| Formula | Space group | Case | Theory | Remark | Result |
|---|---|---|---|---|---|
| InGaZnO4 | P2/m | Ga on Zn's site next to N on O's site, Ga and Zn ordered in rows, charge +1, spin 1/2, on the O site with 2 Ga and 2 Zn at a mean 2.03 Å, about Cs symmetry | DD-PBE0 on HSE06 geometries | - | net spin on all the Ga atoms -0.02 electrons; net spin on all the In atoms 0.00 electrons; net spin on all the N atoms 0.85 electrons; net spin on all the O atoms 0.16 electrons; net spin on all the Zn atoms 0.02 electrons |
| wurtzite GaN | P63mc | Ge on Ga's site next to a vacancy of Ga, charge +1, spin 3/2, about C1 symmetry | DFT-HSE06 | the ground state is unsure | net spin on all the Ga atoms -0.03 electrons; net spin on all the Ge atoms 0.00 electrons; net spin on all the N atoms 3.04 electrons |